First-principles data

rutile (titanium(IV) oxide), H interstitial, M_tot = 0 μ_B at q = +1, M_tot = 1 μ_B at q = 0
functional: HISS
remark: depends on the cell's size; from an extrapolated curve; such values missed their lab check
reorganisation energy λ for q = 0, starting at the q = +1 equilibrium geometry: 1.20 eV
Huang–Rhys factor in charge state 0, starting from the geometry of charge state +1: 22

pristine α-Al₂O₃(0001), ordered monolayer of the carboxylic acid C12H22O2 (R-COOH → RCOO* + H*, R = undec-10-enyl, H* on a surface anion), areal density 3.41 nm⁻², 2-molecule supercell
functional: r²SCAN+rVV10 on rev-vdW-DF2 geometries
remark: this kind of calculation missed its lab check; such changes were mostly too negative
change in work function after coating, taken as the vacuum-level step with band bending neglected: -0.60 eV

the reaction SiH3CH3* → SiH2CH3* + H* on Si-terminated NiSi2(111) precovered with 7.8 CO per nm², 1.15 nm² cell
functional: RPBE//rev-vdW-DF2
remark: an adsorbed state may be short-lived; the layer has a lower arrangement that the search missed; the surface itself rearranges; the layer is metastable; the reactant is unbound in this method, so this means little
reaction barrier measured from the adsorbed reactant: 0.79 eV

clean Ir(100) surface after uptake of 3.4 I atoms/nm², removal of one surface atom as IrI3(g), lateral cell area of 1.18 nm²
functional: rev-vdW-DF2//r²SCAN+rVV10
remark: not checked against measurements; an upper bound
energy of removal at the most favourable site found, using surface ligands where any are needed: 9.50 eV

(CH₃)₂NNH₂(a) → CH₃N(CH₂)NH₂(a) + H(a) on the Ru(0001) surface with a preadsorbed fluorine density of 11.8 atoms/nm², simulation cell of 1.02 nm² in the surface plane
functional: harmonic transition-state theory on r²SCAN+rVV10//rev-vdW-DF2
remark: the same calculation in rev-vdW-DF2 missed its lab check on clean surfaces' barriers; the barrier may be too high, as the path starts above the reactants' lowest state; may be too fast, as any rise to the separated fragments isn't counted
log10 of the rate constant of the forward reaction in s⁻¹ at 200 °C: 5.6
log10 of the rate constant of the forward reaction in s⁻¹ at 300 °C: 6.6
log10 of the rate constant of the forward reaction in s⁻¹ at 400 °C: 7.4

Si dangling bond (backed by one Ge, one O and one Si) with Sb in place of the Si near the interface of SiO2 on Si0.5Ge0.5(001) strained to Si, located in Si₀.₅Ge₀.₅, interface 2 at a distance of 0.7 Å
functional: HISS
remark: one site in one model; one charge is only metastable; the same calculation in HSE06 missed its lab check
0/-1 CTL relative to the Si₀.₅Ge₀.₅ VBM: 2.15 eV
0/-2 CTL relative to the Si₀.₅Ge₀.₅ VBM: 1.90 eV
-1/-2 CTL relative to the Si₀.₅Ge₀.₅ VBM: 1.66 eV

monoclinic zirconium(IV) oxide, Sr–Ta complex (Sr_Zr–Ta_Zr), charge 0, spin 1/2, about C1 symmetry, nucleus: O with 2 Zr at 2.04 to 2.10 Å, 1 O at 2.09 Å and 1 Sr at 2.38 Å, with the most spin
functional: r²SCAN on HSE06 geometries
remark: this charge is never the stable one; in a test radical the isotropic part was over 25% off the all-electron value
¹⁷O isotropic hyperfine coupling constant: -82.8 MHz
anisotropic ¹⁷O hyperfine coupling constant b (A∥ = a + 2b): -84.2 MHz

zinc-blende GaAs (F-43m), B on Ga's site next to Cu on Ga's site, charge 0, atom: As with 1 B at 2.13 Å, 1 Cu at 2.40 Å and 2 Ga at 2.48 to 2.52 Å, 2.1 Å from the defect
functional: r²SCAN ΔSCF
remark: such values missed their lab check; the ground state's spin is unsure; one k-point can split like atoms by about 0.3 eV
initial-state contribution to the As 3d core-level shift relative to the perfect crystal: 0.03 eV

A-type lanthanum sesquioxide, Mn substitutional on La, charge 0, spin 2, about C1 symmetry, nucleus: La with 7 O at 2.35 to 2.73 Å, 3.38 Å from the atom with the most spin, mean of 2 alike
functional: DD-PBE0 on HSE06 geometries
remark: hardly checked against measurements for such a metal; the isotropic part lacks core polarization
¹³⁹La isotropic hyperfine coupling constant: 4.19 MHz
lanthanum-139 axial hyperfine parameter b (with A∥ = a + 2b): 0.53 MHz

Nb_5 on TiN(111):O, with O in all sites of the next N layer, energetically preferred flat adsorption geometry
functional: r²SCAN+rVV10
remark: an idealized termination; the flat form isn't level
min. d(Nb–Nb), intracluster: 2.29 Å
d_min to surface O: 1.97 Å
qB(cluster): 3.54 e
cluster net spin magnetic moment from Hirshfeld analysis: 0.0 μB
E_adh (vs. isolated cluster at its as-adsorbed geometry, positive if bound): 10.32 eV

hydrogen-terminated silicon (110) with one Si-H bond per top-layer atom, etch step (*Si)(*SiH)SiH2 + H(g) → (*Si)SiH3 + *SiH• (H• breaking the Si-Si chain bond; once the site has reacted with 1 H2), periodic slab with a lateral area of 1.25 nm²
functional: r²SCAN+rVV10
new Si-H bond length in the product: 1.48 Å

alpha-quartz silicon(IV) oxide, vacancy–H complex (V_Si–Hᵢ), M_tot = 0 μ_B at q = -1, M_tot = 1 μ_B at q = -2
functional: DD-r²SCAN
remark: one charge is never the lowest (negative U)
mass-weighted lattice relaxation ΔQ between the -1 and -2 charge states: 7.20 amu^½ Å
largest shift in atomic position between the relaxed -1 and -2 charge states: 1.12 Å

amorphous Ga-Zn-O with Ga:Zn = 5:1, Ga atom (bonded to 5 O; 2.71 Å from the defect) at interstitial H (charge -1; as a hydroxyl; nearest metals Ga at 2.4 Å, Ga at 2.6 Å, Zn at 2.6 Å, Ga at 2.7 Å and Zn at 2.9 Å)
functional: HSE06 on r²SCAN geometries
remark: such values missed their lab check; a learned potential made the glass; metals trap two of the electrons; includes a lasting rearrangement of the glass
gallium-71 quadrupolar coupling C_Q: -26.8 MHz

interstitial O in a heterostructure of monoclinic HfO₂(010) between TiN(001) electrodes carrying 7.5 extra O per square nanometre, defect in the m-HfO₂ layer, 8.1 Å away from the electrode's terminating plane at interface 1, at a density of 9.4 × 10¹³ cm⁻²
functional: DFT (r2SCAN)
remark: one site in one model
defect charge q for the Fermi level at that of the electrode: -2 e
electrons donated by the defect to the electrode (Bader): -0.67
Bader charge on O: -1.31 e
distance from the O atom to its nearest bonded neighbour, Hf: 2.050 Å

hydroxylated monoclinic HfO₂(1̄11) surface (2.3 terminal OH/nm², 2.3 bridging OH/nm²), N atom (in C16H40N4Ta; bonded to H, 2 C and Ta; donating an H bond to O) of reacted Ta(NtBu)(NEt2)3 (turned into C16H40N4Ta (with H from the slab, on O)), adsorption density 0.57 nm⁻²
functional: PBEsol ΔSCF on r²SCAN+rVV10 geometries
remark: not checked against measurements; other products may be lower
core-level nitrogen 1s binding-energy shift relative to N bonded to 2 C and Ta in gaseous Ta(NtBu)(NEt2)3: 1.48 eV

amorphous multicomponent oxide with In, Ga and Zn cations in a mole ratio of 2:3:1, In atom (bonded to 4 O at 2.04 to 2.17 Å), non-defective cell, melt-quench realization 3
functional: r²SCAN with semicore states
remark: such values missed their lab check, which had only other elements; a learned potential made the glass
C_Q(¹¹⁵In): -405 MHz